DFT results

Ru (space group P6₃/mmc, hexagonal), interstitial C paired with Si substituting for Ru, 96-site supercell, pair distance 2.05 Å, no shared host neighbors, C coordinated to 5 Ru
functional: r²SCAN
relaxation volume difference ΔΩ_rel (pair minus sum of isolated defects): -0.7 Å3
max. displacement of a matrix atom: 0.12 Å
Bader charge on Si: 0.82 e
minimum Si-Ru distance: 2.47 Å
Si off-site displacement: 0.25 Å
Bader charge on C: -1.14 e

NiSi (space group Pnma, orthorhombic), pair of carbon atoms substituting for nickel in off-center positions, MnP-type lattice, supercell with 96 lattice sites, relaxed separation 3.23 Å, nominal site separation 3.34 Å, bridged by 1 host atom, 4 Si and 1 Ni in the coordination shell of each C
functional: r²SCAN
relaxation volume difference ΔΩ_rel (pair minus sum of isolated defects): 1.8 Å3
max. displacement of a matrix atom: 0.62 Å
Bader charge on C: -2.54 e
minimum C-Si distance: 1.88 Å
C off-site displacement: 0.93 Å